Computed values

Compound  Case  Functional  Result
ZrO₂ in space group Pca2₁ (No. 29)  (001) thin film under +2% biaxial strain  r2SCAN+rVV10  average Bader charge of Zr 2.69 e; average Bader charge of O -1.35 e
monoclinic (P21/c) ZrO2 with uncompensated vacancies on 1.56% of the O sites  clamped to the polar phase's (001) plane at 0% biaxial strain, in its own lowest orientation, Zr32O63 cell  r2SCAN+rVV10  average Bader charge of Zr 2.64 e; average Bader charge of O -1.34 e
zirconium-doped HfO₂ in the polar Pca2_1 phase, Zr on 75% of cation sites  stress-free, Zr₂₄Hf₈O₆₄ SQS supercell, one configuration  r2SCAN+rVV10  average Bader charge of Zr 2.69 e; average Bader charge of Hf 2.73 e; average Bader charge of O -1.35 e
tetragonal (P42/nmc) ZrO2 with N on 1.56% of the anion sites and F on 1.56% of the anion sites  fully relaxed Zr₃₂O₆₂NF supercell  r2SCAN+rVV10  average Bader charge of Zr 2.69 e; average Bader charge of O -1.35 e; average Bader charge of N -1.69 e; average Bader charge of F -0.82 e